The etch step CHF3(g) → CF2 (near the surface, with no covalent bond to it) + F (on 1 C) + H (on 1 C) (CHF3 breaking its C-F bond) on bare C(100) (2×1) diamond surface with symmetric, unbuckled dimers (1.01 nm² surface cell) was studied in transition-state theory on r2SCAN+rVV10 (remark: not checked against measurements; other bonds change too; r2SCAN+rVV10's magnetism here may be an artefact), where its log10 of the rate of passage through the TS in s⁻¹ per free site from the gas-phase reactant at 1 Torr and 25 °C equals -21.5, its log10 of the rate of passage through the TS in s⁻¹ per free site from the gas-phase reactant at 1 Torr and 250 °C equals -11.5, its log10 of the rate of passage through the TS in s⁻¹ per free site from the gas-phase reactant at 1 Torr and 600 °C equals -5.9, its log10 of the rate constant in s⁻¹ for reaction from the adsorbed state at 25 °C equals -14.9, its log10 of the rate constant in s⁻¹ for reaction from the adsorbed state at 250 °C equals -3.5 and its log10 of the rate constant in s⁻¹ for reaction from the adsorbed state at 600 °C equals 2.6.